Simulation summary

## AsCa2MgP (Cmc2_1, no. 36)
r2SCAN results
upper-bound estimate of the polarization reversal barrier E_b: 91.1 meV per atom
polar well depth ΔE per atom (upper bound): 91.1 meV per atom
upper bound on the theoretical polarization switching field: 97.2 MV/cm
energy difference ΔE (non-polar reference minus polar structure): 91.1 meV per atom

## manganese sulfate (Pmn2_1, no. 31)
r2SCAN+U results
upper-bound estimate of the polarization reversal barrier E_b: 502 meV per atom
upper bound on the theoretical polarization switching field: 98.6 MV/cm
energy difference ΔE (non-polar reference minus polar structure): 502 meV per atom

## Ba2N8Si5 (Pmn2_1, no. 31)
r2SCAN results
upper-bound estimate of the polarization reversal barrier E_b: 270 meV per atom
polar well depth ΔE per atom (upper bound): 238 meV per atom
upper bound on the theoretical polarization switching field: 97.7 MV/cm
energy difference ΔE (non-polar reference minus polar structure): 270 meV per atom

## KNd(CO3)2 (Pmn21)
r2SCAN results
remark: 4f levels left out
upper-bound estimate of the polarization reversal barrier E_b: 366 meV per atom
upper bound on the theoretical polarization switching field: 240 MV/cm
energy difference ΔE (non-polar reference minus polar structure): 366 meV per atom